Within r2SCAN, a Ga atom (bonded to 4 O; 3.25 Å from the defect) at an O vacancy holding one H (charge -1; as H on metal; the missing O was bonded to 1 In and 3 Zn; nearest metals Zn at 1.7 Å, Zn at 1.9 Å, Zn at 2.6 Å, In at 3.1 Å and Ga at 3.3 Å) in InGaZnO₄ with an amorphous structure (remark: not checked against measurements; a learned potential made the glass; metals trap two of the electrons, and in HSE06 such forms are almost never as stable as charge +1; without the cell's charged background, about 0.2 eV higher per unit of positive charge; with the core hole its sign may differ) is found to have a Ga 1s binding energy shift in the initial-state approximation, relative to the Ga mean in the pristine film of 0.00 eV and a Ga 1s binding energy shift without final-state effects, relative to the same atom in the absence of the defect of 0.36 eV.
A Ga atom (bonded to 5 O; 3.81 Å from the defect) at interstitial H (charge -1; as a hydroxyl; nearest metals Ga at 2.6 Å, Ga at 2.6 Å, Ga at 2.7 Å, Ga at 2.8 Å and Ga at 2.8 Å) in amorphous In-Ga mixed oxide with a molar In-to-Ga ratio of 1:5 was studied in r2SCAN (remark: not checked against measurements; a learned potential made the glass; metals trap two of the electrons, and in HSE06 such forms are almost never as stable as charge +1; includes a lasting rearrangement of the glass; without the cell's charged background, about 0.2 eV higher per unit of positive charge; with the core hole its sign may differ), where its Ga 1s binding energy shift in the initial-state approximation, relative to the Ga mean in the pristine film equals 0.15 eV and its Ga 1s binding energy shift without final-state effects, relative to the same atom in the absence of the defect equals -0.06 eV.
Within r2SCAN, a Ga atom (bonded to 5 O; 3.48 Å from the defect) at interstitial H (charge -1; as H on metal; nearest metals Ga at 1.6 Å, Ga at 2.4 Å, Ga at 2.6 Å, Ga at 2.9 Å and Ga at 2.9 Å) in Ga₂O₃ with an amorphous structure (remark: not checked against measurements; a learned potential made the glass; the structure isn't a minimum in HSE06; usually not the lowest form at this charge; without the cell's charged background, about 0.2 eV higher per unit of positive charge; with the core hole its sign may differ) is found to have a Ga 1s binding energy shift in the initial-state approximation, relative to the Ga mean in the pristine film of -0.31 eV and a Ga 1s binding energy shift without final-state effects, relative to the same atom in the absence of the defect of -0.07 eV.
A Ga atom (bonded to 4 O; 3.65 Å from the defect) at an O vacancy holding one H (charge +1; as H on metal; the missing O was bonded to 1 In, 1 Ga and 2 Zn; nearest metals Ga at 1.8 Å, Zn at 1.9 Å, In at 2.4 Å, Zn at 2.6 Å and Ga at 3.6 Å) in amorphous In-Ga-Zn-O (In:Ga:Zn = 1:3:2) was studied in r2SCAN (remark: not checked against measurements; a learned potential made the glass; without the cell's charged background, about 0.2 eV higher per unit of positive charge; with the core hole its sign may differ), where its Ga 1s binding energy shift in the initial-state approximation, relative to the Ga mean in the pristine film equals 0.01 eV and its Ga 1s binding energy shift without final-state effects, relative to the same atom in the absence of the defect equals 0.07 eV.
A Ga atom (bonded to 4 O; 3.24 Å from the defect) at an O vacancy holding one H (charge -1; as H on metal; the missing O was bonded to 1 Ga and 2 Zn; nearest metals Zn at 2.0 Å, Zn at 2.0 Å, Ga at 2.1 Å, In at 2.6 Å and Ga at 3.3 Å) in amorphous In-Ga-Zn-O (In:Ga:Zn = 5:1:3) was studied in r2SCAN (remark: not checked against measurements; a learned potential made the glass; metals trap two of the electrons, and in HSE06 such forms are almost never as stable as charge +1; without the cell's charged background, about 0.2 eV higher per unit of positive charge; with the core hole its sign may differ), where its Ga 1s binding energy shift in the initial-state approximation, relative to the Ga mean in the pristine film equals 0.66 eV and its Ga 1s binding energy shift without final-state effects, relative to the same atom in the absence of the defect equals 0.07 eV.
A Ga atom (neighbours O at 1.78, 1.85 and 1.90 Å; H at 1.59 Å; nearest metal In at 3.08 Å; 1.59 Å from the defect) at an O vacancy holding one H (charge -1; as H on metal; the missing O was bonded to 2 In and 1 Ga; nearest metals Ga at 1.8 Å, In at 2.2 Å, In at 2.2 Å, Ga at 3.4 Å and In at 3.5 Å) in amorphous In-Ga-Zn oxide (In:Ga:Zn = 2:3:1) was studied in r2SCAN (remark: not checked against measurements; a learned potential made the glass; it may ionize in a larger cell; metals trap two of the electrons, and in HSE06 such forms are almost never as stable as charge +1; includes a lasting rearrangement of the glass; without the cell's charged background, about 0.2 eV higher per unit of positive charge; with the core hole its sign may differ), where its Ga 1s binding energy shift in the initial-state approximation, relative to the Ga mean in the pristine film equals 0.49 eV and its Ga 1s binding energy shift without final-state effects, relative to the same atom in the absence of the defect equals 0.74 eV.
A Ga atom (neighbours O at 1.89, 1.92, 1.99 and 2.08 Å; H at 1.58 Å; nearest metal Zn at 2.88 Å; 1.58 Å from the defect) at an O vacancy holding two H (charge 0; as two H on metals; the missing O was bonded to 2 Ga and 1 Zn; nearest metals Ga at 1.9 Å, Zn at 1.9 Å, Ga at 2.2 Å, Ga at 2.8 Å and In at 3.6 Å) in amorphous In-Ga-Zn-O (In:Ga:Zn = 2:1:1) was studied in r2SCAN (remark: not checked against measurements; a learned potential made the glass; includes a lasting rearrangement of the glass; with the core hole its sign may differ), where its Ga 1s binding energy shift in the initial-state approximation, relative to the Ga mean in the pristine film equals -0.12 eV and its Ga 1s binding energy shift without final-state effects, relative to the same atom in the absence of the defect equals -0.22 eV.